First-principles data

At the HSE06 level, In4PdNi (P4/mmm) shows a formation energy of -0.37 eV/atom.
At the SCAN+rVV10 level, CaSc2Au3 (P4/mmm) shows a formation energy of -1.04 eV/atom.
According to PBEsol, CdCa2O3 (Immm) has a formation energy of -2.14 eV/atom.
According to r2SCAN, TiAg2ZnS4 (I-4) has a formation energy of -0.85 eV/atom.
According to r2SCAN-L, HfGe (P63/mmc) (started as wurtzite) has a formation energy of -0.28 eV/atom.
According to MACE-MPA-0 (machine-learned potential), MgHg2CdTe4 (I-4) has a formation energy of -0.44 eV/atom.
At the BLYP level, K2LaYO4 (P2/m) (remark: doubtful: it includes the strain energy of another functional's geometry) shows a formation energy of -2.82 eV/atom.
According to PBEsol, tungstic oxide (P-421m) has a formation energy of -2.21 eV/atom. When WO3 (monoclinic, P21/c) is measured, the formation enthalpy is -842.7 kJ/mol (298 K).